According to r2SCAN, an O atom (bonded to 1 In and 3 Zn; 3.34 Å from the defect) at an O vacancy with one H 2.1 Å away (charge -1; as H on metal; the missing O was bonded to 2 In and 2 Zn; the metals nearest to the vacant site are Zn at 1.7 Å, In at 2.0 Å, Zn at 2.3 Å, In at 2.6 Å and Zn at 2.6 Å) in amorphous ternary oxide containing indium and zinc in a mole ratio of 1 to 3 (remark: such values missed their lab check; a learned potential made the glass; it may ionize in a larger cell; metals trap two of the electrons, and in HSE06 such forms are almost never as stable as charge +1) has a C_Q(¹⁷O) of 2.54 MHz and an EFG asymmetry parameter η of 0.74.